We ran HSE06-D3(BJ)//r2SCAN+rVV10 on the etch step COF2(g) → COF (on 1 Mg and 1 O) + F (on 2 Mg), with the surface's Mg-O parted (COF2 breaking its C-F bond) on (100) face of MgO with no preadsorbed species (1.41 nm² cell) (remark: not checked against measurements; the product is barely a minimum) and found that its reaction energy (from the separated reactants to the product) is -0.73 eV.